Simulation summary

At the DFT-r2SCAN level, a (110) slab of tetragonal Y4ScSe4 in I4/m (film 18.5 angstroms in thickness) shows a mean nearest-neighbor separation of 2.756 Å, an extent of the slab's atomic coordinates along the surface normal of 17.45 Å and a shortest interatomic distance of 2.683 Å.

At the DFT-HSE06 level, a (010) slab of monoclinic BaSbAs in P21/m (film 10.7 angstroms in thickness) shows a calculated Eg of 0.0 eV.

At the r2SCAN+SOC level, neutral Y on the Bi site in cubic Y4Bi3 in I-43d (yttrium-rich, 28 atoms/cell) (remark: doubtful: it includes the strain energy of another functional's geometry) shows an energy of formation of 1.6 eV.

Experiment gives InN (F-43m) a band gap of 0.61 eV (zincblende, direct). According to DFT-HSE06, zincblende InN has a calculated widest gap in the density of states around EF of 0.532 eV and a calculated energy gap between occupied and unoccupied states of 0.532 eV.